GGA-PBEsol gives Sc2GeC (space group R3m) a density of states within about 0.2 eV of the Fermi level of 0.330 states/eV per atom, a mean Fermi velocity of 5.129 10⁵ m/s, a shear modulus (Hill average) of 65.91 GPa, a Young's modulus (Hill average) of 163.6 GPa, an elastic constant C11 of 207.2 GPa and an elastic constant C12 of 67.78 GPa.

MGGAC gives Ru3Rh2Ag intermetallic (space group P3m1) a density of states within about 0.2 eV of the Fermi level of 1.063 states/eV per atom.

LDA gives FeNi7 intermetallic (space group Fm-3m) a density of states within about 0.2 eV of the Fermi level of 1.245 states/eV per atom, a spin polarisation near the Fermi level of -73.68 % and a largest spin moment on one atom of 2.634 μB.

HSE gives Cu6Ge2S (space group P-62m) a density of states within about 0.2 eV of the Fermi level of 0.202 states/eV per atom.